DFT results

| Formula | Symmetry | System | Method | Remark | Result |
|---|---|---|---|---|---|
| Ti3NbN | Pm-3m | - | DFT (PBEsol) | - | ΔE_f -0.81 eV/atom |
| C14H9I | Pnma | at 6 GPa | HSE06+D3(BJ) | doubtful: the cell isn't fully relaxed; without LO-TO splitting | top zone-centre optical mode 3277 cm^-1 |
| Al2 Nb1 Ni2 Pt3 | P3m1, no. 156 | - | DFT-LDA | doubtful: it includes the strain energy of another functional's geometry | ΔE_f -0.59 eV/atom |
| Fe2ZnSi | P4/mmm | - | PET-OMat-S (machine-learned potential) | - | volume 11.4 Å3/atom |